{"compound": "orthorhombic Lu₃O₄I", "space_group": "Cmcm, no. 63", "method": "r²SCAN", "least direct gap in r2SCAN, from whose bands the model starts [eV]": 4.93}
{"compound": "tetragonal Ra₂TeF₂", "space_group": "I4/mmm, no. 139", "method": "r²SCAN", "least direct gap in r2SCAN, from whose bands the model starts [eV]": 2.93}
{"compound": "monoclinic Ca₂MgSi₂O₇", "space_group": "P2₁/c, no. 14", "method": "r²SCAN", "least direct gap in r2SCAN, from whose bands the model starts [eV]": 5.38}
{"compound": "HgWO4", "space_group": "C2/c", "method": "r²SCAN", "least direct gap in r2SCAN, from whose bands the model starts [eV]": 3.06}